Computed values

| Formula | System | Functional | Remark | Segregation energy from its most stable site in bulk Ru (negative if bound) (most stable site) [eV] |
|---|---|---|---|---|
| Mo at the (10-11)[1-210] symmetric tilt grain boundary in hcp Ru | 1.52 solute atoms per nm² | RPBE | the same calculation in r2SCAN missed its lab check | -0.21 |